Q: What does r²SCAN give for an O atom (bonded to 1 In and 2 Ga; 3.15 Å from the defect) at an O vacancy holding two H (charge +2; as one H on metal and a hydroxyl; the missing O was bonded to 1 In, 1 Ga and 1 Zn; nearest metals Ga at 1.8 Å, In at 2.1 Å, Zn at 2.6 Å, Ga at 3.1 Å and Zn at 3.8 Å) in low-density amorphous InGaZnO4 (4.75 g/cm³) (remark: such values missed their lab check; a learned potential made the glass)?
A: The quadrupole coupling C_Q of ¹⁷O is 3.64 MHz and the field-gradient asymmetry η is 0.72.

Task: estimate the r²SCAN result for an O atom (bonded to 4 Zn; 3.16 Å from the defect) at an O vacancy holding one H (charge -1; as H on metal; the missing O was bonded to 1 Ga and 3 Zn; nearest metals Ga at 1.8 Å, Zn at 1.9 Å, Zn at 2.2 Å, Zn at 2.6 Å and Zn at 3.3 Å) in amorphous In-Ga-Zn-O (In:Ga:Zn = 1:3:6) (remark: such values missed their lab check; a learned potential made the glass; metals trap two of the electrons, and in HSE06 such forms are almost never as stable as charge +1; the sign means little, as η is near 1).
Answer: quadrupole coupling C_Q of ¹⁷O 2.18 MHz and field-gradient asymmetry η 0.94

Task: estimate the LAK on r²SCAN geometries result for an O atom (of a hydroxyl; neighbours Zn at 2.03 Å (which has 4 O), In at 2.16 Å (5 O); H at 1.018 Å; 1.02 Å from the defect) at interstitial H (charge -1; as a hydroxyl; nearest metals Zn at 2.3 Å, In at 2.6 Å, In at 2.8 Å, Zn at 2.9 Å and In at 2.9 Å) in amorphous In-Ga-Zn-O (In:Ga:Zn = 5:1:6) (remark: such values missed their lab check; a learned potential made the glass; it may ionize in a larger cell; metals trap two of the electrons, and in HSE06 such forms are almost never as stable as charge +1).
Answer: quadrupole coupling C_Q of ¹⁷O -3.11 MHz and field-gradient asymmetry η 0.38

Q: What does LAK on r²SCAN geometries give for an O atom (bonded to 2 In and 1 Ga; 3.10 Å from the defect) at interstitial H (charge +1; as a hydroxyl; nearest metals Ga at 2.5 Å, In at 2.7 Å, Ga at 2.9 Å, Ga at 3.2 Å and In at 3.2 Å) in amorphous In-Ga oxide (In:Ga = 3:1) (remark: such values missed their lab check; a learned potential made the glass)?
A: The quadrupole coupling C_Q of ¹⁷O is 4.84 MHz.

Q: What does LAK on r²SCAN geometries give for an O atom (bonded to 4 In; 3.23 Å from the defect) at interstitial H (charge +1; as a hydroxyl; nearest metals In at 2.5 Å, In at 2.7 Å, Zn at 2.8 Å, In at 2.9 Å and In at 3.0 Å) in amorphous In-Ga-Zn-O (In:Ga:Zn = 5:1:3) (remark: such values missed their lab check; a learned potential made the glass)?
A: The quadrupole coupling C_Q of ¹⁷O is -1.01 MHz.

Task: estimate the r²SCAN result for an O atom (bonded to 3 Ga; 3.78 Å from the defect) at an O vacancy holding one H (charge -1; as H on metal; the missing O was bonded to 2 In and 1 Ga; nearest metals Ga at 1.6 Å, In at 1.9 Å, In at 2.3 Å, In at 3.2 Å and Zn at 3.3 Å) in amorphous In-Ga-Zn-O (In:Ga:Zn = 1:2:1) (remark: such values missed their lab check; a learned potential made the glass; metals trap two of the electrons, and in HSE06 such forms are almost never as stable as charge +1).
Answer: quadrupole coupling C_Q of ¹⁷O 5.93 MHz and field-gradient asymmetry η 0.28

Task: estimate the HSE06 on r²SCAN geometries result for an O atom (bonded to 1 In, 1 Ga and 1 Zn; to 2 In, 1 Ga and 1 Zn without the defect; 3.15 Å from the defect) at an O vacancy (charge 0; the missing O was bonded to 2 In, 1 Ga and 1 Zn; nearest metals Ga at 1.3 Å, In at 2.0 Å, In at 2.4 Å, Zn at 2.5 Å and In at 3.5 Å) in amorphous In-Ga-Zn-O (In:Ga:Zn = 4:1:1) (remark: such values missed their lab check; a learned potential made the glass).
Answer: quadrupole coupling C_Q of ¹⁷O 4.08 MHz